First-principles data

At the ωB97X-D3(BJ) level, a ligand-exchange intermediate for RhCl3(g) + Al(CH3)3(g) → Rh(CH3)Cl2(g) + Al(CH3)2Cl(g) (singlet, containing both reactant and product bonds, off the reaction pathway) shows a r(Rh–Al) for the extra bond linking the two reactants of 2.34 Å, a Mayer bond order for the additional inter-reactant Rh-Al bond of 0.42, a r(Rh–C) for the extra bond linking the two reactants of 2.25 Å, a Mayer bond order for the additional inter-reactant Rh-C bond of 0.56 and a total Hirshfeld charge of the reactant 1 fragment of -0.20 e.